When BaSrZnAl (R3m) is calculated with r²SCAN+rVV10, the ε′(633 nm) is -7.4 and the ε2 at 633 nm is 8.9.

When RuCuZn3 (No. 63) is calculated with r2SCAN meta-GGA, the ε′(633 nm) is -2.0 and the ε2 at 633 nm is 17.

When EuGe (Cmcm) is calculated with r2SCAN meta-GGA, the ε′(633 nm) is 8.8 and the ε2 at 633 nm is 9.5.

We ran r2SCAN meta-GGA on ScNiAl2 (No. 63) and found that its ε′(633 nm) is -2.3 and its ε2 at 633 nm is 19.

We ran r2SCAN meta-GGA on Ba4PdZn3 (Pmm2) and found that its ε′(633 nm) is -6.7 and its ε2 at 633 nm is 9.8.

When PuGa6 (No. 125) is calculated with r2SCAN meta-GGA, the ε′(633 nm) is 4.5 and the ε2 at 633 nm is 30.

We ran r2SCAN meta-GGA on Y3AlGe3 (Cmcm) and found that its ε′(633 nm) is 3.5 and its ε2 at 633 nm is 19.

We ran r2SCAN meta-GGA on Y2Al (No. 194) and found that its ε′(633 nm) is -1.2 and its ε2 at 633 nm is 14.

We ran r2SCAN meta-GGA on Er3Cu4Si4 (Immm) and found that its ε′(633 nm) is 6.6 and its ε2 at 633 nm is 20.

When PtAs (No. 164) is calculated with r2SCAN meta-GGA, the ε′(633 nm) is -0.26 and the ε2 at 633 nm is 18.

When BaAl2Ge2 (No. 139) is calculated with r2SCAN meta-GGA, the ε′(633 nm) is 20 and the ε2 at 633 nm is 7.2.

We ran r2SCAN meta-GGA on Ca2YPd3 (No. 65) and found that its ε′(633 nm) is -10 and its ε2 at 633 nm is 8.5.

When PrSn3 (Pm-3m) is calculated with r2SCAN meta-GGA, the ε′(633 nm) is -19 and the ε2 at 633 nm is 23.

When CaPtCuGe2 (No. 119) is calculated with r2SCAN meta-GGA, the ε′(633 nm) is -2.8 and the ε2 at 633 nm is 9.3.

When ScPtIn5 (No. 123) is calculated with r2SCAN meta-GGA, the ε′(633 nm) is -6.6 and the ε2 at 633 nm is 29.

We ran r²SCAN+rVV10 on Ca8NiCu2 (No. 12) and found that its ε′(633 nm) is -8.7 and its ε2 at 633 nm is 6.8.